1. monoclinic HfO<sub>2</sub> [P2<sub>1</sub>/c], nitrogen dopant on an oxygen site complexed with a titanium dopant on a hafnium site, charge 0, spin 1/2, on the O site with 3 Hf at a mean 2.08 Å, about C1 symmetry, nucleus: Ti with 6 O at 1.87 to 2.29 Å and 1 N at 1.95 Å, part of the defect, 1.95 Å from the atom with the most spin: DFT-HSE06 (remark: transition-metal guests' couplings missed their lab check; this charge is never the stable one) ⁴⁷Ti Fermi contact term a<sub>iso</sub> 4.36 MHz, axial component of the ⁴⁷Ti hyperfine tensor, (A∥ − a<sub>iso</sub>)/2 -0.39 MHz
2. interstitial hydrogen near the interface between amorphous Al<sub>2</sub>O<sub>3</sub> and monolayer MoS<sub>2</sub>, 0.1 Å into monolayer MoS<sub>2</sub> from interface 2, bonded to 1 O in charge state +1 and to 1 Al in charge state -1: HSE06+D3(BJ) (remark: one site in one model; one charge is only metastable; includes a wider rearrangement of the stack; not converged with the cell's size; its depth differs with its charge; this method missed its lab check; includes rebonding) vertical charge transition level (0 → +1, at the charge-0 geometry) above the valence band edge of monolayer MoS<sub>2</sub> 1.15 eV, relaxation energy after the vertical transition from charge 0 to +1 3.14 eV, mass-weighted displacement ΔQ between charge states +1 and 0 11.3 amu^½ Å
3. gas-phase ion-pair formation e⁻ + Hf(NHMe)(NMe2)3 → Hf(NHMe)(NMe2)2⁺ + NMe2⁻ + e⁻: B2GP-PLYP-D3(BJ)//ωB97X-D3(BJ) (remark: not checked against measurements) minimum energy thermochemically required for the reaction at 0 K 8.94 eV
4. otherwise H-saturated 2×1 Si<sub>0.25</sub>Ge<sub>0.75</sub>(001) surface, band of the wag of H bonded to B and Si (mixed with the motion of the slab's own bonds; twist of BH2 bonded to two Si; one mode per cell) at the reacting site after the step B2H6(g) → BH3* + BH3(g) (at the two atoms of one dimer (bare Si and bare Si)), supercell cross-section 2.5 nm²: DFT-PBEsol (remark: not checked against measurements; the product may have lower forms) infrared intensity per cell for polarization perpendicular to the surface 0.0 km/mol
5. H/Si(001)-(2×1) surface subjected to −3.0% in-plane biaxial strain, neutral In atom on Si's site, slab area 2.22 nm² per cell: r2SCAN+rVV10 Hirshfeld charge of the In atom (in the sixth atomic layer) 0.09 e, Hirshfeld charge of the In atom (in the ninth atomic layer) 0.09 e, Hirshfeld charge of the In atom (in the top atomic layer, without that site's H) 0.22 e
6. Cu [Fm-3m], Ta-F pair (Ta on Cu's site and F on Cu's site), 108-site supercell: DFT-r2SCAN (remark: this method missed its lab check on indium's pairs in Cu and Ag; the interaction reaches far, so further shells and periodic images may matter) E<sub>bind</sub> for the most energetically favourable geometry found (positive if bound) 0.582 eV
7. gas-phase dissociation W(CO)5(PMe3) → W(CO)5 + PMe3: PBE0-D3(BJ)//ωB97X-D3(BJ) (remark: not checked against measurements) ΔE<sub>diss</sub>(0 K) 2.38 eV
8. vitreous As<sub>2</sub>Se<sub>3</sub>, one H2O molecule, at one supercell's bottleneck, with a closest H–Se contact of 2.28 Å and its centre 2.18 Å from the nearest atom of the empty host: transition-state theory on r2SCAN+rVV10 (remark: not checked against measurements; a learned potential made the glass; may hold only below about 10^3 Pa; uncertain by an order of magnitude or more; a real film may be far more permeable) log₁₀ gas permeability in mol·m/(m²·s·Pa), that cell, dilute limit, 25 °C -15.4
9. alpha-quartz SiO<sub>2</sub> [P3<sub>2</sub>21], oxygen vacancy complexed with a hydrogen interstitial, total magnetic moment 0 μB for q = +3 and 1 μB for q = +2: DFT-r2SCAN (remark: one charge is never the lowest (negative U); the pair isn't bound at some charges; an unsure charge correction; such values missed their lab check) lattice relaxation energy in charge state +3, starting from the relaxed structure of charge state +2 1.99 eV, Huang–Rhys factor for lattice relaxation after the charge-state change +2 → +3, evaluated in charge state +3 62, ħω_eff, charge state q = +3, along the +3/+2 configuration coordinate 28 meV, ħω_eff, charge state q = +2, along the +3/+2 configuration coordinate 35 meV
10. Si3H8 adsorbed on Si-terminated IrSi(011) (axes b < a < c) precovered with 2.5 CH2CHCH2 per nm², cell cross-section 1.57 nm^2: optB88-vdW//rev-vdW-DF2 (remark: the same calculation in rev-vdW-DF2 missed its lab check on clean surfaces; it may split as it lands) adsorption energy (negative values indicate binding) -0.59 eV
11. RhSi (rhodium silicide) [Pnma], bound P–vacancy pair, with the vacancy on the Si site,, P with 6 Rh and 2 Si neighbors, incl. vacancy formation, μ_P from PH<sub>3</sub> with H<sub>2</sub> released, μ_Si from pure Si: r2SCAN+rVV10 on rescaled r2SCAN geometries (remark: not checked against measurements) dissolution energy neglecting zero-point vibrations 0.03 eV, dissolution energy with r2SCAN zero-point correction -0.15 eV
12. amorphous Ga2O3, Ga atom (neighbours O at 1.90, 1.93 and 1.99 Å; H at 1.51 Å; nearest metal Ga at 2.94 Å; 1.51 Å from the defect) at an O vacancy holding one H (charge +1; as H on metal; the missing O was bonded to 3 Ga; nearest metals Ga at 1.6 Å, Ga at 2.8 Å, Ga at 3.0 Å, Ga at 3.1 Å and Ga at 3.3 Å): HSE06 ΔSCF on r2SCAN geometries (remark: not checked against measurements; a learned potential made the glass; without the cell's charged background, about 0.2 eV higher per unit of positive charge) E<sub>B</sub>(Ga 2p) − ⟨E<sub>B</sub>(Ga 2p, defect-free film)⟩ 0.36 eV
13. monoclinic ZrO2 [P21/c], Be on Zr's site, net spin 1 μB at charge -1 and 0 μB at charge -2: DFT-r2SCAN (remark: it has rearranged away from the named sites; one charge is never the lowest (negative U)) mass-weighted displacement ΔQ between charge states -1 and -2 2.26 amu^½ Å, largest shift in atomic position between the relaxed -1 and -2 charge states 0.17 Å
14. BN [P6<sub>3</sub>/mmc], (10-10) cleavage, hexagonal layer structure, separated at a 1.44 Å interplanar gap, each half ending in B and N atoms: optB88-vdW on rescaled r2SCAN+rVV10 geometries (remark: not checked against measurements; the clean faces are a reconstruction, which may need heat to form; may depend on the slab's thickness; the slab may have begun to change phase, so it may depend on the thickness) relaxed cleavage energy (sum over both faces, 1×1 cell) 4.04 J/m²
15. a-Ga-Zn-O (cation ratio Ga:Zn = 1:2), O atom (bonded to 1 Ga and 3 Zn; 3.42 Å from the defect) at an O vacancy (charge 0; the missing O was bonded to 1 Ga and 2 Zn; nearest metals Ga at 1.5 Å, Zn at 1.5 Å, Zn at 2.1 Å, Ga at 3.2 Å and Zn at 3.4 Å): DFT-r2SCAN (remark: such values missed their lab check; a learned potential made the glass) ¹⁷O NMR quadrupolar coupling parameter C_Q 1.44 MHz, η (EFG) 0.39
16. AlCl3 adsorbed on an Al/Ni-terminated NiAl(110) slab already carrying 1.2 iPr-amd per nm², 1.64 nm² cell, iPr-amd: N,N'-diisopropylacetamidinate: rev-vdW-DF2 (remark: this method missed its lab check on clean surfaces; the clean surface's cell may differ in width) change in adsorbate binding energy from the clean surface (positive = weakened, negative = strengthened) 0.09 eV
17. reaction ZrCp2Cl2* → ZrCpCl2* + (Cp)* on Al-terminated D023-ZrAl3(110): rev-vdW-DF2 (remark: DFT didn't follow the whole path) d(Zr–C) at the transition state for the bond being cleaved 2.50 Å, abs(ν<sub>imag</sub>) at the TS, rigid slab 86 cm^-1, net charge on the adsorbate at the saddle point (Bader partitioning) -0.40 e, ZPE correction to the forward barrier -0.06 eV
18. 4H-SiC, aluminum dopant on a silicon site complexed with a boron dopant on a carbon site, 4H polytype, charge -1, spin 1/2, on the hexagonal site of Si and the quasi-cubic site of C, about Cs symmetry, nucleus: B with 3 Si at 1.91 Å and 1 Al at 2.12 Å, part of the defect and with the most spin: r2SCAN on HSE06 geometries (remark: in a test radical the isotropic part was over 25% off the all-electron value) isotropic hyperfine parameter a for ¹¹B 42.8 MHz, ¹¹B anisotropic hyperfine constant b (A∥ = a + 2b) 31.7 MHz
19. amorphous HfO<sub>2</sub>/amorphous InGaZn<sub>4</sub>O<sub>7</sub> heterostructure, O atom (bonded to 1 H at 0.98 Å, 1 Ga at 1.99 Å and 1 In at 2.18 Å; bonded to the added H; 5.4 Å into the amorphous InGaZn4O7 from the interface) at Si on Zn's site with added H (charge +3; 3.7 Å into the amorphous InGaZn4O7 from the interface) in a stack: HSE06 ΔSCF (remark: atoms' shifts narrowly missed their lab check; one small model of the interface; includes a wider rearrangement of the stack) E<sub>B</sub>(O 1s, with defect) − E<sub>B</sub>(O 1s, same atom without defect) 2.58 eV
20. hydroxylated anatase TiO<sub>2</sub> (001) facet with 4.7 singly coordinated OH groups per nm², C atom (bonded to 3 H and O; one of 3 alike) of intact adsorbed Si(nPr)(OMe)3, adsorbate coverage of 0.78 per nm²: r2SCAN ΔSCF on r2SCAN+rVV10 geometries (remark: not checked against measurements; the real surface's full reconstruction is left out) core-level C 1s binding-energy shift (relative to C bonded to 3 H and O in gaseous Si(nPr)(OMe)3, a mean over 3 such atoms) -0.19 eV, initial-state part of the C 1s shift (relative to C bonded to 3 H and O in gaseous Si(nPr)(OMe)3, a mean over 3 such atoms) 1.03 eV, final-state (screening) part of the C 1s shift (relative to C bonded to 3 H and O in gaseous Si(nPr)(OMe)3, a mean over 3 such atoms) -1.22 eV
21. a-SiBCN (8 at.% H, Si<sub>28</sub>B<sub>24</sub>N<sub>54</sub>C<sub>8</sub>H<sub>10</sub> supercell), reaction Si-N + CH3OH → Si-OCH3 + H-N of one molecule with one Si-N bond, bond selected as typical, Si–N distance 1.75 Å, first shell of 4 N for the attacked Si and 3 Si for the leaving N, Si–N–Si angles involving the bond 99°, 125°: r2SCAN+rVV10 (remark: the glass is a bond-switching model; other bonds change too; this glass's gap and easiest reactions may be those of defects; the attacked bond doesn't fully break) ΔZPE‡ relative to the separated gas molecule and glass host -0.01 eV, zero-point energy correction to the reaction energy (relative to the free gas and the empty glass) 0.10 eV
22. Ta4N3 [I4/mmm], interstitial Ag, vacancy-ordered rock-salt structure: PBEsol on r2SCAN geometries (remark: not checked against measurements) heat of solution of Ag from bulk silver 6.46 eV
23. the reaction COOH* → COH* + O* on Rh(100): RPBE//rev-vdW-DF2 (remark: not checked against measurements) reaction energy at infinite separation of the adsorbed species 0.16 eV
24. α-Al<sub>2</sub>O<sub>3</sub>, yttrium dopant on an aluminum site complexed with an oxygen vacancy, spin-1/2 center with charge +1 and roughly C1 symmetry: DD-PBE0 on HSE06 geometries spin population summed over all Al atoms 0.48 electrons, spin population summed over all O atoms 0.28 electrons, spin population summed over all Y atoms 0.24 electrons